Computed values

At the r2SCAN+rVV10 level, a gain peak (mostly the C-H stretch of CH3 bonded to N; the higher in wavenumber of 2 such) in the infrared difference spectrum (after less before, reacting groups only, field normal to the surface, 20 cm-1 line width) of the step SiMe3(NMe2) → SiMe3* + NMe2* on bare (0001) surface of hexagonal La2O3 (1.2 nm² supercell) (remark: not checked against measurements; the product may have lower forms) shows a ΔIIR gained per cell (equal-height single line) of 26 km/mol.